C2H7N3O2 (P-1) was studied in PET-OMAD-S+D3(BJ) (machine-learned potential), where its lowest optical-branch frequency at the BZ center (negative for an imaginary mode) equals 70.54 cm^-1.
Within r2SCAN, ε-tantalum nitride (P-62m) (+3% uniaxial strain along [1-100]) is found to have an average Poisson strain of -0.734 %.